DFT results

1. Pt5Co2Sn (I4/mmm): MACE-MPA-0 (machine-learned potential) formation enthalpy -0.20 eV atom⁻¹
2. orthorhombic AlZn2NO2 (Cmc21): PBEsol+D3(BJ) formation enthalpy -1.63 eV atom⁻¹
3. monoclinic SnSr2O2S2 (C2/m): WC (remark: doubtful: it includes the strain energy of another functional's geometry) formation enthalpy -1.98 eV atom⁻¹
4. Sr2LuAsO6 (C2/m): DFT-LDA (remark: doubtful: it includes the strain energy of another functional's geometry) formation enthalpy -2.96 eV atom⁻¹
5. tetragonal Li2Au (I41/amd): HSE (remark: doubtful: it includes the strain energy of another functional's geometry) formation enthalpy -0.41 eV atom⁻¹
6. Cd5S3Se2 (Cm): rSCAN (remark: doubtful: it includes the strain energy of another functional's geometry) formation enthalpy -0.77 eV atom⁻¹
7. cubic RuTlCsF6 (F-43m): GGA-PBEsol formation enthalpy -2.06 eV atom⁻¹
8. orthorhombic Al2Ga2AsSb3 (Fmm2), ordered Amm2 structure: r²SCAN formation enthalpy -0.30 eV atom⁻¹
9. SrLa3Mg4 (P4/mmm): HSE formation enthalpy -0.12 eV atom⁻¹
10. tetragonal Ag3Mn (P4/nmm): MS-B86bl (remark: doubtful: it includes the strain energy of another functional's geometry) formation enthalpy 0.07 eV atom⁻¹
11. rhombohedral AuIrBa2 (R3m): DFT-LDA (remark: doubtful: it includes the strain energy of another functional's geometry) formation enthalpy -0.23 eV atom⁻¹
12. hexagonal GaNiAuSc (P63mc): WC (remark: doubtful: it includes the strain energy of another functional's geometry) formation enthalpy -0.64 eV atom⁻¹